1. HoIrSi (Pnma, orthorhombic), 193Ir Mössbauer parameters: DFT (r2SCAN) QS(Ir) -2.55 mm/s, electric field gradient V$_{zz}$ at Ir -14.5 ×10²¹ V/m², η of the EFG at Ir 0.94
2. orthorhombic BaTiO$_{3}$(100) on CsPbCl$_{3}$(100): r2SCAN+rVV10 with HSE06 band edges (remark: this method missed its lab check) CBO (film − the substrate) -0.57 eV
3. Ti$_{2}$AuAl$_{3}$ (P6$_{3}$/mmc, hexagonal), 197Au Mössbauer parameters: DFT (r2SCAN) QS(Au) 0.40 mm/s, electric field gradient V$_{zz}$ at Au 3.76 ×10²¹ V/m², η of the EFG at Au 0.00
4. HfPt$_{2}$Ag (P4/mmm, tetragonal): DFT (r2SCAN) electric field gradient V$_{zz}$ at Hf 12.1 ×10²¹ V/m², abs(C$_{Q}$) for Hf 982 MHz, highest pure quadrupole resonance frequency of hafnium 210 MHz, electric field gradient V$_{zz}$ at Pt -17.4 ×10²¹ V/m², η of the EFG at Pt 0.00
5. VNi$_{5}$Pt$_{6}$ (Cmmm, orthorhombic): r2SCAN + SOC orbital moment of V for a-axis magnetisation -0.002 μB
6. Ge$_{2}$As$_{2}$Se$_{5}$ (P$\bar{3}$m1, trigonal): HSE06 + SOC a-axis electrical conductivity per relaxation time σ/τ of the undoped material at 300 K 1.4e-05 ×10¹⁸ per Ω m s, intrinsic σ/τ along c at 300 K 1.9e-06 ×10¹⁸ per Ω m s
7. LaNi$_{3}$AuGa (P2/m, monoclinic): DFT (r2SCAN) abs(C$_{Q}$) for Au 323 MHz, highest pure quadrupole resonance frequency of gold 177 MHz
8. Ba$_{3}$AsN (C2/m, monoclinic), electrons as charge carriers: HSE06 + SOC maximum S²σ/τ at 300 K 8.0 ×10¹⁰ W/(m K² s), maximum S²σ/τ at 600 K 24 ×10¹⁰ W/(m K² s), maximum S²σ/τ at 900 K 45 ×10¹⁰ W/(m K² s)